Calculated properties

RbY2BiAl2Ti2O12 (Cm); r2SCAN; density: 5.99 g/cm3; formation energy with respect to competing phases: 87 meV per atom; atomization energy per atom: 6.16 eV atom⁻¹
Rb6NaYZr2As6 (Ibam); r2SCAN; density: 3.64 g/cm3; formation energy with respect to competing phases: 19 meV per atom; atomization energy per atom: 3.27 eV atom⁻¹
Lu3B3N (P-3m1, #164); r2SCAN; density: 10.44 g/cm3; formation energy with respect to competing phases: 38 meV per atom; atomization energy per atom: 6.24 eV atom⁻¹; electronic density of states at the Fermi level N(EF): 0.24 per eV per atom
Sr4RuO6 (R-3c); r2SCAN; density: 5.59 g/cm3; formation energy with respect to competing phases: -2 meV per atom; atomization energy per atom: 5.36 eV atom⁻¹
In3GaSe4 (P3m1); r2SCAN; density: 5.14 g/cm3; formation energy with respect to competing phases: 21 meV per atom; atomization energy per atom: 3.18 eV atom⁻¹
LaCo2B2 (I4/mmm, #139); revTPSS; density: 7.18 g/cm3; electronic density of states at the Fermi level N(EF): 0.43 per eV per atom
NaMgPdAgSb2 (Pmm2); r2SCAN+rVV10; density: 6.31 g/cm3; formation energy with respect to competing phases: 110 meV per atom; atomization energy per atom: 3.06 eV atom⁻¹; electronic density of states at the Fermi level N(EF): 0.41 per eV per atom
CsCuPTe2Se (P21/c); r2SCAN; density: 4.78 g/cm3; formation energy with respect to competing phases: 16 meV per atom; atomization energy per atom: 3.01 eV atom⁻¹
RbGa3S5 (P21/c); r2SCAN+rVV10; density: 3.35 g/cm3; formation energy with respect to competing phases: -12 meV per atom; atomization energy per atom: 3.84 eV atom⁻¹
CaNiN (P42/mmc); r2SCAN; density: 4.28 g/cm3; atomization energy per atom: 4.60 eV atom⁻¹
Na2Mg3Te4 (Pm, #6); r2SCAN; density: 3.71 g/cm3; formation energy with respect to competing phases: 44 meV per atom; atomization energy per atom: 2.87 eV atom⁻¹
CsCu3SeS2 (P42/mmc); r2SCAN; density: 5.34 g/cm3; formation energy with respect to competing phases: -1 meV per atom; atomization energy per atom: 3.56 eV atom⁻¹; electronic density of states at the Fermi level N(EF): 0.63 per eV per atom
AlGeAs (P3m1, #156); r2SCAN; density: 4.20 g/cm3; formation energy with respect to competing phases: 52 meV per atom; atomization energy per atom: 3.81 eV atom⁻¹
CaAs2O6 (P-31m, #162); r2SCAN; density: 4.59 g/cm3; atomization energy per atom: 4.70 eV atom⁻¹
DyLu3Hg4 (Im-3m); r2SCAN; density: 12.80 g/cm3; formation energy with respect to competing phases: 1 meV per atom; electronic density of states at the Fermi level N(EF): 0.61 per eV per atom
Te3Se4 (R-3m, #166); r2SCAN+rVV10; density: 6.41 g/cm3; formation energy with respect to competing phases: 134 meV per atom; atomization energy per atom: 2.50 eV atom⁻¹; electronic density of states at the Fermi level N(EF): 0.60 per eV per atom
NO2F (Cc, #9); r2SCAN+rVV10; density: 2.15 g/cm3; formation energy with respect to competing phases: -139 meV per atom; atomization energy per atom: 3.35 eV atom⁻¹; vs measured: NO2F (solid): density 1.92 g/cm³
Au2S (Pn-3m, #224); r2SCAN; density: 9.62 g/cm3; formation energy with respect to competing phases: -28 meV per atom; atomization energy per atom: 3.38 eV atom⁻¹; vs measured: density 11 g/cm³ (cubic, 298 K)
NaPrGeTeS2 (P3m1, #156); r2SCAN+rVV10; density: 4.53 g/cm3; formation energy with respect to competing phases: 80 meV per atom
Sc2O2Se (P-3m1, #164); r2SCAN+rVV10; density: 4.70 g/cm3; formation energy with respect to competing phases: 11 meV per atom; atomization energy per atom: 6.64 eV atom⁻¹
GeNbOI2Cl2F (P1, #1); r2SCAN+D4; density: 4.02 g/cm3; formation energy with respect to competing phases: 139 meV per atom
Ni7Pt (Fm-3m, #225); r2SCAN; density: 11.15 g/cm3; formation energy with respect to competing phases: 10 meV per atom; atomization energy per atom: 4.79 eV atom⁻¹; electronic density of states at the Fermi level N(EF): 1.08 per eV per atom
Sr2La3C10 (I4/mmm, #139); r2SCAN; density: 4.47 g/cm3; formation energy with respect to competing phases: 32 meV per atom; atomization energy per atom: 6.32 eV atom⁻¹; electronic density of states at the Fermi level N(EF): 0.23 per eV per atom
LiLuMo2O8 (I-4, #82); r2SCAN; density: 5.89 g/cm3; formation energy with respect to competing phases: 9 meV per atom; atomization energy per atom: 5.91 eV atom⁻¹